DFT results

With r2SCAN+rVV10, we obtain for TaP$_{4}$S$_{5}$Cl$_{5}$ (P$\bar{1}$, no. 2) a rate of change of the band gap with pressure of -115 meV/GPa, a computed band gap volume deformation potential of 1.46 eV, a computed a$_{V}$ (lowest direct gap) of 1.47 eV and a modulus of hydrostatic compression of 12.8 GPa.
Calculations on Lu$_{7}$YO$_{12}$ (I2$_{1}$2$_{1}$2$_{1}$, no. 24) with r2SCAN meta-GGA yield a rate of change of the band gap with pressure of 14.3 meV/GPa, a computed band gap volume deformation potential of -2.30 eV, a computed a$_{V}$ (lowest direct gap) of -2.30 eV and a modulus of hydrostatic compression of 161 GPa.
With r2SCAN meta-GGA, we obtain for BiMg$_{2}$HfO$_{6}$ (R3, no. 146) a rate of change of the band gap with pressure of -2.7 meV/GPa, a computed band gap volume deformation potential of 0.38 eV, a computed a$_{V}$ (lowest direct gap) of -2.52 eV, a volume scaling exponent of the magnetic moment of 0.14 and a modulus of hydrostatic compression of 138 GPa.
Calculations on KCrO3Cl (P21/c) with r2SCAN meta-GGA yield a rate of change of the band gap with pressure of -27.9 meV/GPa, a computed band gap volume deformation potential of 0.42 eV, a computed a$_{V}$ (lowest direct gap) of 0.49 eV and a modulus of hydrostatic compression of 14.9 GPa.
With r2SCAN meta-GGA, we obtain for güggenite (Cu$_{2}$MgO$_{3}$) a rate of change of the band gap with pressure of 11.7 meV/GPa, a computed band gap volume deformation potential of -1.18 eV, a computed a$_{V}$ (lowest direct gap) of 0.54 eV, a volume scaling exponent of the magnetic moment of 0.06 and a modulus of hydrostatic compression of 101 GPa.
Calculations on monoclinic potassium hexachlorotellurate with r2SCAN+rVV10 yield a rate of change of the band gap with pressure of -138 meV/GPa, a computed band gap volume deformation potential of 1.96 eV, a computed a$_{V}$ (lowest direct gap) of 0.79 eV and a modulus of hydrostatic compression of 14.2 GPa.
With r2SCAN meta-GGA, we obtain for Ba$_{3}$SrGe$_{2}$O$_{8}$ (P$\bar{3}$m1, no. 164) a rate of change of the band gap with pressure of 77.8 meV/GPa, a computed band gap volume deformation potential of -5.80 eV, a computed a$_{V}$ (lowest direct gap) of -5.80 eV and a modulus of hydrostatic compression of 74.5 GPa.
With r2SCAN+rVV10, we obtain for Sn$_{2}$WO$_{5}$ (P2$_{1}$/c, no. 14) a rate of change of the band gap with pressure of -69.2 meV/GPa, a computed band gap volume deformation potential of 2.05 eV, a computed a$_{V}$ (lowest direct gap) of 1.74 eV and a modulus of hydrostatic compression of 29.6 GPa.
Calculations on BaYb$_{2}$O$_{4}$ (Pnma, no. 62) with r2SCAN meta-GGA yield a rate of change of the band gap with pressure of 1.7 meV/GPa, a computed band gap volume deformation potential of -0.22 eV, a computed a$_{V}$ (lowest direct gap) of -0.31 eV, a volume scaling exponent of the magnetic moment of 0.02 and a modulus of hydrostatic compression of 129 GPa.
Calculations on Ba$_{3}$CuTi$_{2}$O$_{8}$ (C2/m, no. 12) with r2SCAN meta-GGA yield a rate of change of the band gap with pressure of -16.7 meV/GPa, a computed band gap volume deformation potential of 1.36 eV, a computed a$_{V}$ (lowest direct gap) of 1.42 eV, a volume scaling exponent of the magnetic moment of -0.05 and a modulus of hydrostatic compression of 81.3 GPa.
With r2SCAN meta-GGA, we obtain for CsAlMo2O8 (P-3m1) a rate of change of the band gap with pressure of 10.7 meV/GPa, a computed band gap volume deformation potential of -0.26 eV, a computed a$_{V}$ (lowest direct gap) of -0.26 eV and a modulus of hydrostatic compression of 24.5 GPa.
With r2SCAN meta-GGA, we obtain for La$_{3}$Os$_{2}$O$_{10}$ (C2/m, no. 12) a rate of change of the band gap with pressure of -5.2 meV/GPa, a computed band gap volume deformation potential of 0.65 eV, a computed a$_{V}$ (lowest direct gap) of 0.21 eV, a volume scaling exponent of the magnetic moment of 3.24 and a modulus of hydrostatic compression of 126 GPa.
With r2SCAN+rVV10, we obtain for BaZnGeSe$_{4}$ (Ama2, no. 40) a rate of change of the band gap with pressure of -54.6 meV/GPa, a computed band gap volume deformation potential of 1.70 eV, a computed a$_{V}$ (lowest direct gap) of 1.56 eV and a modulus of hydrostatic compression of 31.2 GPa.
Calculations on GaCr3S5 (P1) with r2SCAN meta-GGA yield a rate of change of the band gap with pressure of 11.0 meV/GPa, a computed band gap volume deformation potential of -0.52 eV, a volume scaling exponent of the magnetic moment of 0.30 and a modulus of hydrostatic compression of 47.8 GPa.
With r2SCAN meta-GGA, we obtain for ThB12H12 (Cc) a rate of change of the band gap with pressure of -52.6 meV/GPa, a computed band gap volume deformation potential of 0.67 eV, a volume scaling exponent of the magnetic moment of 0.41 and a modulus of hydrostatic compression of 12.8 GPa.
With r2SCAN+U, we obtain for CuFeO$_{3}$ (R$\bar{3}$, no. 148) a rate of change of the band gap with pressure of 3.3 meV/GPa, a computed band gap volume deformation potential of -0.69 eV, a computed a$_{V}$ (lowest direct gap) of -0.79 eV, a volume scaling exponent of the magnetic moment of 0.18 and a modulus of hydrostatic compression of 209 GPa.
With r2SCAN+rVV10, we obtain for C$_{11}$H$_{15}$ClN$_{4}$ (P2$_{1}$, no. 4) a rate of change of the band gap with pressure of 52.1 meV/GPa, a computed band gap volume deformation potential of -0.67 eV, a computed a$_{V}$ (lowest direct gap) of -0.69 eV and a modulus of hydrostatic compression of 12.9 GPa.
With r2SCAN meta-GGA, we obtain for Fe$_{2}$VS$_{4}$ (Cm, no. 8) a rate of change of the band gap with pressure of -32.2 meV/GPa, a computed band gap volume deformation potential of 2.37 eV, a computed a$_{V}$ (lowest direct gap) of 1.91 eV, a volume scaling exponent of the magnetic moment of 0.55 and a modulus of hydrostatic compression of 73.8 GPa.
With r2SCAN+rVV10, we obtain for C11H10N2O (Cc) a rate of change of the band gap with pressure of -89.3 meV/GPa, a computed band gap volume deformation potential of 1.15 eV, a computed a$_{V}$ (lowest direct gap) of 0.81 eV and a modulus of hydrostatic compression of 12.9 GPa.
Calculations on KV$_{5}$Se$_{8}$ (Cm, no. 8) with r2SCAN meta-GGA yield a rate of change of the band gap with pressure of 10.0 meV/GPa, a computed band gap volume deformation potential of -0.54 eV, a computed a$_{V}$ (lowest direct gap) of -0.60 eV, a volume scaling exponent of the magnetic moment of 0.30 and a modulus of hydrostatic compression of 54.2 GPa.
Calculations on K$_{2}$W$_{2}$O$_{7}$ (potassium ditungstate) (P2$_{1}$/c, no. 14) with r2SCAN meta-GGA yield a rate of change of the band gap with pressure of -23.1 meV/GPa, a computed band gap volume deformation potential of 1.20 eV, a computed a$_{V}$ (lowest direct gap) of 1.44 eV and a modulus of hydrostatic compression of 52.0 GPa.
Calculations on MoMn$_{2}$P$_{12}$ (C2/c, no. 15) with r2SCAN meta-GGA yield a rate of change of the band gap with pressure of 1.3 meV/GPa, a computed band gap volume deformation potential of -0.19 eV, a computed a$_{V}$ (lowest direct gap) of -0.63 eV and a modulus of hydrostatic compression of 149 GPa.
Calculations on SnCl4 (P21/c) with r2SCAN+rVV10 yield a rate of change of the band gap with pressure of -205 meV/GPa, a computed band gap volume deformation potential of 1.72 eV, a computed a$_{V}$ (lowest direct gap) of 1.72 eV and a modulus of hydrostatic compression of 8.4 GPa.
Calculations on CdHPO$_{3}$ (cadmium phosphite) (R$\bar{3}$, no. 148) with r2SCAN meta-GGA yield a rate of change of the band gap with pressure of 33.2 meV/GPa, a computed band gap volume deformation potential of -2.24 eV, a computed a$_{V}$ (lowest direct gap) of -3.58 eV and a modulus of hydrostatic compression of 67.4 GPa.